Computed values

We ran r²SCAN+SOC on a neutral Hf vacancy in Ca2HfIr3 (P63/mmc) (36-atom cell, from the pure elements) (remark: doubtful: it includes the strain energy of another functional's geometry) and found that its defect formation energy is 3.6 eV.
When Ca2 Co1 Cu2 O2 S2 (#139) is calculated with BEEF-vdW, the density of states within about 0.4 eV of the Fermi level is 0.379 states/eV per atom and the spin polarisation near the Fermi level is -76.28 %.